1. alpha-quartz SiO₂ in #154, (N_{O}–Ga_{Si}) defect complex, lowest-energy configuration for each charge state: DFT-HSE06 (remark: not checked against measurements) transition level above valence band (0/-1) 2.96 eV, pressure coefficient of the transition level's height above the valence band (0/-1) -18 meV/GPa, pressure coefficient of the transition level's depth below the conduction band (0/-1) 123 meV/GPa
2. rhombohedral Bi₂Se₃ in #166, Li_{Bi} defect: DD-RSH-CAM + a hydrogenic model with r2SCAN's band mass (remark: spin-orbit coupling matters here, and is left out; this method missed its lab check) transition level above valence band (0/-1) 0.00 eV, transition level below conduction band (0/-1) 0.75 eV, transition level above valence band (-1/-2) 0.00 eV, transition level below conduction band (-1/-2) 0.75 eV
3. Cl adatom on free-standing monolayer 2H-WTe₂: r2SCAN+rVV10 (remark: such values missed their lab check) transition level above valence band (+1/0) 0.10 eV, transition level below conduction band (+1/0) 1.08 eV, transition level relative to the vacuum level (+1/0) -4.78 eV, transition level above valence band (0/-1) 0.37 eV, transition level below conduction band (0/-1) 0.81 eV, transition level relative to the vacuum level (0/-1) -4.51 eV
4. monoclinic HfO2 in P21/c, Sn on Hf's site next to interstitial H, net spin 1 μB at charge 0 and 0 μB at charge -1, in a metastable form at charge -1: HISS (remark: one charge is never the lowest (negative U); this method missed its lab check) transition level above valence band (0/-1) 4.74 eV, transition level below conduction band (0/-1) 1.83 eV
5. monoclinic ZrO₂, (Oᵢ–Nb_{Zr}) defect complex, lowest-energy configuration for each charge state: DD-r2SCAN (remark: not checked against measurements) transition level above valence band (-1/-2) 4.59 eV, pressure coefficient of the transition level's height above the valence band (-1/-2) 25 meV/GPa, pressure coefficient of the transition level's depth below the conduction band (-1/-2) -23 meV/GPa
6. Al4Sb3As in P-43m, interstitial Pt, an ordered alloy: r2SCAN+rVV10 with HSE06 band edges (remark: a lower state may be missing; spin-orbit coupling matters here, and is left out; less sure for a partly filled d or f shell) transition level above valence band (+1/0) 0.19 eV, transition level below conduction band (+1/0) 1.23 eV
7. zincblende GaP, (Va_{P}–Cd_{Ga}) defect complex, lowest-energy configuration for each charge state: DFT-HSE06 (remark: not checked against measurements) transition level above valence band (0/-1) 1.57 eV, pressure coefficient of the transition level's height above the valence band (0/-1) -20 meV/GPa, pressure coefficient of the transition level's depth below the conduction band (0/-1) 0 meV/GPa
8. zincblende AlAs, Va_{Al} defect, overall spin moment 1 μB when the defect charge is -2, 0 μB when it is -3: DFT-HSE06 transition level above valence band (-2/-3) 1.36 eV, transition level below conduction band (-2/-3) 0.72 eV
9. 4H-SiC in #186, (Va_{Si}–Sc_{Si}) defect complex, both defects at cubic (k) sites of the Si sublattice, net magnetic moment 2 μB at q = -1 and 3 μB at q = -2, not the lowest-energy form but a metastable one at q = -2: DD-r2SCAN (remark: the same atoms are lower as another defect; the spin is unsure; the pair isn't bound at some charges) transition level above valence band (-1/-2) 1.94 eV, transition level below conduction band (-1/-2) 1.56 eV
10. 2H-AlN, (Va_{N}–Ca_{Al}) defect complex, overall spin moment 1 μB when the defect charge is -1, 0 μB when it is -2: DFT-r2SCAN (remark: this method missed its lab check) transition level above valence band (-1/-2) 4.71 eV, transition level below conduction band (-1/-2) 0.20 eV
11. HfSiO4 in I41/amd, Y on Hf's site, net spin 1 μB at charge 0 and 0 μB at charge -1: DD-r2SCAN transition level above valence band (0/-1) 1.00 eV, transition level below conduction band (0/-1) 7.59 eV
12. rutile TiO2 in P42/mnm, Cu on Ti's site: DD-RSH-CAM (remark: less sure for a partly filled d or f shell; this method missed its lab check) transition level above valence band (+1/-1) 1.00 eV, transition level below conduction band (+1/-1) 3.11 eV
13. ordered Ga₀.₇₅Al₀.₂₅P in #215, Moᵢ defect, chemically ordered alloy: G0W0 from r2SCAN + r2SCAN relaxation energies (remark: a lower state may be missing; less sure for a partly filled d or f shell; not converged with the cell's size; not checked against measurements) transition level above valence band (+1/0) 1.12 eV
14. stibnite Sb₂S₃ in #62, Pᵢ defect: r2SCAN+rVV10 with HSE06 band edges (remark: a lower state may be missing; an unsure finite-size correction) transition level above valence band (+5/+3) 0.61 eV, transition level below conduction band (+5/+3) 1.22 eV
15. cubic Y₂O₃ in #206, (N_{O}–Hf_{Y}) defect complex, lowest-energy configuration for each charge state: DD-r2SCAN (remark: its two charges lie on unlike sites or axes; not checked against measurements) transition level above valence band (0/-1) 6.22 eV, pressure coefficient of the transition level's height above the valence band (0/-1) 22 meV/GPa, pressure coefficient of the transition level's depth below the conduction band (0/-1) 7 meV/GPa
16. C in Fd-3m, N on C's site, net spin 1 μB at charge 0 and 0 μB at charge -1: DFT-HSE06 transition level above valence band (0/-1) 4.59 eV, transition level below conduction band (0/-1) 0.70 eV
17. zincblende InP in #216, (Va_{P}–N_{P}) defect complex, lowest-energy configuration for each charge state: DFT-r2SCAN transition level above valence band (+1/-1) 0.71 eV, pressure coefficient of the transition level's height above the valence band (+1/-1) -49 meV/GPa, pressure coefficient of the transition level's depth below the conduction band (+1/-1) 135 meV/GPa
18. Si₂CN₄ in #41, Pt_{C} defect: DFT-HSE06 (remark: spin-orbit coupling matters here, and is left out; less sure for a partly filled d or f shell; the host's gap may be too narrow) transition level above valence band (+1/0) 0.38 eV, transition level below conduction band (+1/0) 5.40 eV, transition level above valence band (0/-1) 3.10 eV, transition level below conduction band (0/-1) 2.69 eV, transition level above valence band (-1/-2) 3.87 eV, transition level below conduction band (-1/-2) 1.92 eV
19. beta-Ga₂O₃ in #12, (Oᵢ–S_{O}) defect complex, lowest-energy configuration for each charge state: DFT-HSE06 (remark: the pair may not be bound; its two charges lie on unlike sites or axes; not checked against measurements) transition level above valence band (0/-2) 4.08 eV, pressure coefficient of the transition level's height above the valence band (0/-2) 36 meV/GPa, pressure coefficient of the transition level's depth below the conduction band (0/-2) 10 meV/GPa
20. rocksalt MgO, (Sc_{Mg}–Sc_{Mg}) defect complex, lowest-energy configuration for each charge state: DFT-HSE06 (remark: the pair may not be bound; not checked against measurements) transition level above valence band (+2/+1) 5.13 eV, pressure coefficient of the transition level's height above the valence band (+2/+1) -6 meV/GPa, pressure coefficient of the transition level's depth below the conduction band (+2/+1) 70 meV/GPa
21. diamond cubic Si, (Siᵢ–Sb_{Si}) defect complex, overall spin moment 1 μB when the defect charge is +2, 0 μB when it is +1: DFT-r2SCAN (remark: it has rearranged away from the named sites; the pair isn't bound at some charges; this method missed its lab check) transition level above valence band (+2/+1) 0.04 eV, transition level below conduction band (+2/+1) 0.73 eV
22. interstitial Ge in amorphous AlN, averaged over the lowest-energy site in each cell: PBEsol on r2SCAN geometries (remark: not checked against measurements; a learned potential made the glass) transition level above valence band (+2/0) 1.12 eV
23. cubic SrTiO₃, Ca_{Sr} defect: r2SCAN with HSE06 band edges (remark: the carriers may be the host's own; a charge may not be stable; the host's gap is unsure; the carriers probably lie mostly on the host's atoms) transition level above valence band (+2/0) 0.48 eV, transition level below conduction band (+2/0) 2.85 eV
24. alpha-BeO, F_{O} defect, μ_tot(q = -2) = 1 μB, μ_tot(q = -3) = 0 μB, q = -3 in a metastable atomic configuration: DFT-r2SCAN (remark: one charge is never the lowest (negative U); this method missed its lab check) transition level above valence band (-2/-3) 8.23 eV, transition level below conduction band (-2/-3) 0.32 eV
25. α-quartz GeO₂ in #152, Li_{Ge} defect: r2SCAN with HSE06 band edges (remark: not converged with the cell's size; the host's gap may be too narrow; the carriers probably lie mostly on the host's atoms) transition level above valence band (+3/+2) 1.71 eV, transition level below conduction band (+3/+2) 3.77 eV
26. freestanding 1T-ZrS₂ monolayer with one N adatom: dielectric-dependent range-separated hybrid r2SCAN (remark: the same atoms are lower as another defect; such values missed their lab check) transition level above valence band (+1/0) 1.12 eV, transition level below conduction band (+1/0) 1.74 eV, transition level relative to the vacuum level (+1/0) -6.39 eV, transition level above valence band (0/-1) 1.93 eV, transition level below conduction band (0/-1) 0.93 eV, transition level relative to the vacuum level (0/-1) -5.58 eV
27. interstitial Co in amorphous GeO₂, averaged over the lowest-energy site in each cell: PBEsol on r2SCAN geometries (remark: not checked against measurements; a learned potential made the glass) transition level above valence band (+2/+1) 1.80 eV, transition level above valence band (+1/0) 1.99 eV
28. cubic La2O3 in Ia-3, Pd on La's site, on the 8a site with 6 O neighbours at a mean 2.45 Å: G0W0 from r2SCAN + r2SCAN relaxation energies (remark: less sure for a partly filled d or f shell; r2SCAN misplaces the host's 4f levels; the host's gap may be too narrow; not converged with the cell's size; not checked against measurements) transition level above valence band (+2/+1) 0.39 eV
29. 3R-MoS₂ in #160, Na_{Mo} defect: DFT-HSE06 transition level above valence band (0/-1) 0.07 eV
30. InGaZnO₄ in #10, (Va_{Ga}–Al_{Zn}) defect complex, ordered-cation model, N↑ − N↓ equivalent to 1 μB at q = +1 and 0 μB at q = 0: DFT-r2SCAN (remark: one charge is never the lowest (negative U); the spin is unsure; this method missed its lab check) transition level above valence band (+1/0) 0.61 eV, transition level below conduction band (+1/0) 1.18 eV
31. ZrSiO₄ in #141, Coᵢ defect: DFT-HSE06 (remark: a lower state may be missing; less sure for a partly filled d or f shell; a charge may not be stable; the host's gap may be too narrow; this method missed its lab check) transition level above valence band (0/-1) 5.90 eV, transition level below conduction band (0/-1) 0.56 eV
32. wurtzite GaN in P63mc, As on N's site next to interstitial Li, in its lowest form at each charge: DFT-HSE06 (remark: the pair may not be bound; not checked against measurements) transition level above valence band (+2/+1) 0.06 eV, pressure coefficient of the transition level's height above the valence band (+2/+1) -3 meV/GPa, pressure coefficient of the transition level's depth below the conduction band (+2/+1) 41 meV/GPa